{"compound": "Ca3Ge5", "space_group": "P-62m", "method": "DFT-r2SCAN", "plasma frequency [eV]": 3.03, "rms Fermi velocity [×10⁵ m/s]": 4.66, "resistivity times mean free path [×10⁻¹⁶ Ω m²]": 27.2, "lowest plasma frequency [eV]": 2.76, "highest plasma frequency [eV]": 3.51, "resistivity times mean free path along best axis [×10⁻¹⁶ Ω m²]": 18.4}
{"compound": "NiSn4", "space_group": "Fddd", "method": "DFT-r2SCAN", "plasma frequency [eV]": 4.38, "rms Fermi velocity [×10⁵ m/s]": 6.43, "resistivity times mean free path [×10⁻¹⁶ Ω m²]": 17.9, "lowest plasma frequency [eV]": 4.16, "highest plasma frequency [eV]": 4.57, "resistivity times mean free path along best axis [×10⁻¹⁶ Ω m²]": 17.1}
{"compound": "Ti8Sn2Te", "space_group": "C2/m", "method": "DFT-r2SCAN", "plasma frequency [eV]": 1.02, "rms Fermi velocity [×10⁵ m/s]": 1.18, "resistivity times mean free path [×10⁻¹⁶ Ω m²]": 64.1, "lowest plasma frequency [eV]": 0.92, "highest plasma frequency [eV]": 1.12, "resistivity times mean free path along best axis [×10⁻¹⁶ Ω m²]": 52.5}
{"compound": "ZrNb4Mo5", "space_group": "P4/mmm", "method": "DFT-r2SCAN", "plasma frequency [eV]": 7.05, "rms Fermi velocity [×10⁵ m/s]": 6.50, "resistivity times mean free path [×10⁻¹⁶ Ω m²]": 7.05, "lowest plasma frequency [eV]": 6.08, "highest plasma frequency [eV]": 7.50, "resistivity times mean free path along best axis [×10⁻¹⁶ Ω m²]": 6.25}
{"compound": "ZrPd8Bi2", "space_group": "P-1", "method": "DFT-r2SCAN", "plasma frequency [eV]": 3.50, "rms Fermi velocity [×10⁵ m/s]": 4.15, "resistivity times mean free path [×10⁻¹⁶ Ω m²]": 18.4, "lowest plasma frequency [eV]": 3.17, "highest plasma frequency [eV]": 3.90, "resistivity times mean free path along best axis [×10⁻¹⁶ Ω m²]": 15.5}
{"compound": "Mg2CuAg5", "space_group": "Pbam", "method": "DFT-r2SCAN", "plasma frequency [eV]": 8.19, "rms Fermi velocity [×10⁵ m/s]": 12.4, "resistivity times mean free path [×10⁻¹⁶ Ω m²]": 9.38, "lowest plasma frequency [eV]": 8.12, "highest plasma frequency [eV]": 8.29, "resistivity times mean free path along best axis [×10⁻¹⁶ Ω m²]": 9.16}
{"compound": "Ho2Ni2Pb", "space_group": "Cmmm", "method": "DFT-r2SCAN", "plasma frequency [eV]": 4.68, "rms Fermi velocity [×10⁵ m/s]": 5.44, "resistivity times mean free path [×10⁻¹⁶ Ω m²]": 13.5, "lowest plasma frequency [eV]": 2.63, "highest plasma frequency [eV]": 5.58, "resistivity times mean free path along best axis [×10⁻¹⁶ Ω m²]": 10.6}
{"compound": "Ba4La4Cu4O9(BO3)3", "space_group": "Pmm2", "method": "r²SCAN+U", "plasma frequency [eV]": 1.28, "rms Fermi velocity [×10⁵ m/s]": 3.84, "resistivity times mean free path [×10⁻¹⁶ Ω m²]": 119, "lowest plasma frequency [eV]": 0.04, "highest plasma frequency [eV]": 2.22, "resistivity times mean free path along best axis [×10⁻¹⁶ Ω m²]": 39.6}
{"compound": "Ta4Nb2Ga3C3", "space_group": "C2/c", "method": "DFT-r2SCAN", "plasma frequency [eV]": 4.44, "rms Fermi velocity [×10⁵ m/s]": 5.27, "resistivity times mean free path [×10⁻¹⁶ Ω m²]": 14.4, "lowest plasma frequency [eV]": 2.49, "highest plasma frequency [eV]": 5.14, "resistivity times mean free path along best axis [×10⁻¹⁶ Ω m²]": 11.1}
{"compound": "Cu4GaSn", "space_group": "Cmcm", "method": "DFT-r2SCAN", "plasma frequency [eV]": 6.52, "rms Fermi velocity [×10⁵ m/s]": 9.34, "resistivity times mean free path [×10⁻¹⁶ Ω m²]": 11.3, "lowest plasma frequency [eV]": 5.35, "highest plasma frequency [eV]": 7.20, "resistivity times mean free path along best axis [×10⁻¹⁶ Ω m²]": 9.72}
{"compound": "LaFe2Ga2B", "space_group": "P4/mmm", "method": "DFT-r2SCAN", "plasma frequency [eV]": 1.89, "rms Fermi velocity [×10⁵ m/s]": 2.57, "resistivity times mean free path [×10⁻¹⁶ Ω m²]": 38.0, "lowest plasma frequency [eV]": 1.42, "highest plasma frequency [eV]": 2.08, "resistivity times mean free path along best axis [×10⁻¹⁶ Ω m²]": 31.1}
{"compound": "Y3RhB7", "space_group": "Cmcm", "method": "DFT-r2SCAN", "plasma frequency [eV]": 2.19, "rms Fermi velocity [×10⁵ m/s]": 3.12, "resistivity times mean free path [×10⁻¹⁶ Ω m²]": 33.9, "lowest plasma frequency [eV]": 1.83, "highest plasma frequency [eV]": 2.75, "resistivity times mean free path along best axis [×10⁻¹⁶ Ω m²]": 22.3}